Formula	Space group	lab value	Method	Remark	Formation energy per atom [eV per atom]
GeZrO4	Pc	-	MACE-MPA-0 (machine-learned potential)	-	-2.62
HfSi5N8	Pm	-	PBEsol	-	-1.11
wurtzite MgO	-	MgO (periclase, Fm-3m): formation enthalpy = -601.7 kJ/mol (298 K, coarse crystals)	PBE	-	-2.66
CoAuSn8	C222	-	WC	-	-0.10
AgAuCuSn	P3m1	-	PET-MAD-S 1.6 (machine-learned potential)	-	0.19
MnFePtNi	P4mm	-	PBE	doubtful: it includes the strain energy of another functional's geometry	-0.12
η-AuSn4	Ccce	AuSn4 (phase not stated): formation enthalpy = -9.25 kcal/mol, or -0.0802 eV/atom (298.15 K)	PBE	-	-0.07
PbSi3C2Ge2	P3m1	-	PET-MAD-S 1.6 (machine-learned potential)	-	0.52
Hf2Si4C5	R-3m	-	PET-OMAD-S (machine-learned potential)	doubtful: it includes the strain energy of another functional's geometry	-0.24
NbSeS	P-6m2	-	PBE+D3(BJ)	-	-1.01
RuNiGe2	P21	-	SevenNet-0 (machine-learned potential)	-	-0.33
WMoS2Se2	P-6m2	-	r2SCAN	doubtful: it includes the strain energy of another functional's geometry	-0.79
Ag2CoSn	F-43m	-	optB88-vdW	doubtful: it includes the strain energy of another functional's geometry	0.30
PbCdZrTe4	R3m	-	rev-vdW-DF2	-	-0.58
rutile TaO2	P42/mnm	-	PBEsol	doubtful: it includes the strain energy of another functional's geometry	-2.63
CsCrS2	R-3m	-	PBEsol	-	-0.90
FeCoB2	P21/m	-	LDA	doubtful: it includes the strain energy of another functional's geometry	-0.41
ZrSnSe4	P-4m2	-	PBE	-	-0.65
Li5AlN2Te	P4/mmm	-	LDA	-	-0.74
Ga2Sb2Se3Te3	C2/m	-	PBEsol	-	-0.21
NiAl	P-6m2	NiAl (cubic, Pm-3m): formation enthalpy = -118.4 kJ/mol (298 K)	r2SCAN	-	-0.48
Mn2PI	Cm	-	r2SCAN	doubtful: it includes the strain energy of another functional's geometry	-0.57
RuRhTi2	P4/mmm	-	PBE	-	-0.72
Al2NP	P3m1	-	PBEsol	-	-0.71